RbKCs₂O₄Cl₂ in Cm was studied in HSEsol+SOC, where its E_mix (ref. CsRbO₂Cl and CsKO₂Cl, both Cm) equals -0.483 meV/atom.